With r2SCAN, we obtain for AlCuScSn in Pmmm an average volume per atom of 17.8 Å³ per atom.
Calculations on the CaCu$_2$Mg$_2$ (010) surface in C2/m (8.1 Å thick layer) with rev-vdW-DF2 yield a DOS near E$_F$ (about ±0.2 eV) of 0.519 states/eV per atom.